With GGA-PBE, we obtain for Nb2Ti2HfN5 [R3m, #160] a cell length a of 3.090 Å, a cell length c of 38.11 Å, a ρ of 8.377 g/cc, an average nearest-neighbor distance ⟨dNN⟩ of 2.182 Å, a shortest Nb–X distance (X in the first shell) of 2.205 Å and a longest Nb–neighbour distance in the first coordination sphere of 2.225 Å. With GGA-PBE, we obtain for In3AlN4 [P3m1] an arithmetic mean of the Voigt and Reuss shear moduli of 57.06 GPa, an E_Hill of 148.8 GPa, a c11 of 203.3 GPa, a c12 of 89.06 GPa and a c13 of 79.22 GPa.